Calculations on HfMoGe (space group Pnma) (r2SCAN structure, axes b < a < c) with r²SCAN + spin-orbit coupling yield a ballistic conductance per area (across the (001) plane) of 0.318 ×10¹⁵ S/m², a ballistic conductance per area (across the (100) plane) of 0.311 ×10¹⁵ S/m², a ballistic conductance per area (across the (010) plane) of 0.268 ×10¹⁵ S/m², a ballistic conductance per area (across the (110) plane) of 0.284 ×10¹⁵ S/m², a ballistic conductance per area (across the (101) plane) of 0.308 ×10¹⁵ S/m² and a ballistic conductance per area (across the (011) plane) of 0.274 ×10¹⁵ S/m².
With RPBE//rev-vdW-DF2, we obtain for an acetylacetonate (acac) adlayer on Al/Co-terminated CoAl(110) (0.91 nm² cell, acac: acetylacetonate) (remark: not checked against measurements; the program warned about an electronic state) a mean formation energy per adsorbate (2.2 per nm², against CH4(g), H2O(g) and H2(g)) of 6.19 eV.
With PBE0-D3(BJ), we obtain for the gas-phase reaction ZrCp(NMe2)3 + HF → ZrCpF(NMe2)2 + HNMe2 (remark: not checked against measurements; the reactants first form a complex; the barrier from the reactants' complex may be much higher) an activation enthalpy at 298 K (one step, from separated reactants) of -56.9 kJ/mol and an activation entropy at 298 K and 1 bar (one step, from separated reactants) of -163 J/(mol K).
With RPBE on rescaled r²SCAN geometries, we obtain for an isolated 0.67 nm thick (110) slab of W (space group Im-3m) (3-layer slab) (remark: this method missed its lab check on elements' work functions) a work function of 4.72 eV.
With optB88-vdW//r²SCAN+rVV10, we obtain for the reaction MoCl5 → MoCl4* + Cl* at a full inhibitor layer of butanethiol (bound by BuSH → C4H9S* + ½ H2; 5.7 per nm²) on clean (0001) surface of ruthenium (cell footprint 1.57 nm²) (remark: not checked against measurements; the inhibitors move aside, over an unknown barrier) a reaction energy (from the separated reactants to the adsorbed products) of -1.18 eV.
With r²SCAN+rVV10, we obtain for the reaction Si-CH3 + H2O → Si-OH + CH4 of one molecule with one Si-CH3 bond in OSG network (SiCOH) of composition Si<sub>22</sub>C<sub>22</sub>O<sub>33</sub>H<sub>66</sub> with as many CH3 groups as silicon atoms (at one 1.83 Å bond picked for a low product, with the attacked Si bonded to 3 O and 1 C, and the leaving C to 3 H and 1 Si at angles of 108°, 111° and 113° to the bond, at the transition state) (remark: the glass is a bond-switching model) a Bader charge of the attacked Si of 3.20 e, a Bader charge of the leaving C of -0.70 e, a Bader charge of the molecule's O of -1.36 e and a Bader charge of the transferred H of 0.46 e.
Calculations on one He atom in a-InGaZnO<sub>4</sub> (energetically preferred site in one glass model, centered 2.2 Å from the nearest atom of the unperturbed network, closest approach He–O at 2.32 Å) with rev-vdW-DF2 on r²SCAN+rVV10 geometries (remark: not checked against measurements; a learned potential made the glass) yield a solution energy (from the free gas, negative if bound) of 0.43 eV.
Calculations on the process e⁻ + SnH(CF<sub>3</sub>) → SnH + CF<sub>3</sub>⁻ (dissociative attachment, gas phase) with B2GP-PLYP-D3(BJ)//ωB97X-D3(BJ) (remark: not checked against measurements) yield a thermochemical threshold energy at 0 K of 0.66 eV.